Calculated properties

## θ-Al2O3, Va(O)–Ga(Al) complex, charge +1, spin 1/2, on the Al site with 4 O at a mean 1.77 Å and the O site with 3 Al at a mean 1.83 Å, about Cs symmetry, nucleus: O with 3 Al at 1.76 to 1.83 Å, 3.34 Å from the atom with the most spin, mean of 2 alike
HSE06 results
remark: this charge is never the stable one
¹⁷O HFC principal value A_ii (lowest in magnitude): -8.26 MHz
¹⁷O principal hyperfine coupling constant (middle by magnitude): -8.29 MHz
¹⁷O A-tensor eigenvalue of largest magnitude: -15.6 MHz
core spin-polarisation contribution to A_iso(¹⁷O): 1.65 MHz

## Si, Zn(Si)–Ga(Si) complex, net magnetization 1 μB (q = 0), 0 μB (q = -1)
HISS results
remark: such values missed their lab check
E_em for electron capture at q = 0 (vertical, if radiative): 0.93 eV
vertical excitation energy from the defect level to the CBM, initial charge state -1: 1.21 eV
vertical luminescence energy for valence-band hole capture, initial defect charge -1: 0.21 eV
vertical photoionisation energy for hole release from charge state 0: 0.49 eV